{"compound": "GaNa6Ge2", "space_group": "No. 166", "method": "r2SCAN+rVV10", "magnetic moment [Bohr magnetons per atom]": 0.00}
{"compound": "GaAu3Pd4", "space_group": "No. 139", "method": "r²SCAN", "V/N [A^3/atom]": 15.8}
{"compound": "Co3Th4Sb8", "space_group": "No. 115", "method": "r2SCAN+rVV10", "G-modulus [GPa]": 50, "modulus of elasticity [GPa]": 128}
{"compound": "SnMgBi2O6", "space_group": "No. 14", "method": "r²SCAN", "V/N [A^3/atom]": 12.8}